Calculations on the aqueous Al(OH)2(H2O)-NHAl(OH)2(H2O) + H2PO4⁻ reaction (Al–N cleavage, AlN cluster model) (3 further explicit waters, etchant at 1 mol/L, a path on which the metal first binds the new group) with PBE0-D3(BJ)/SMD//B3LYP-D4 (remark: this method missed its lab check; the metal has fewer neighbors than in many solids, so may react far more easily than its film; the metal may hold too few waters; ωB97M-V's barriers on metals are below measured ones; forms with a further bridge, which can be much lower, were left out) yield an overall free-energy barrier ΔG‡ (25 °C, largest climb from the reactants or any earlier minimum) of 43.4 kJ mol⁻¹ and a log10 of the per-bond transition state theory rate in s⁻¹ at 25 °C in 1 M etchant of 5.2.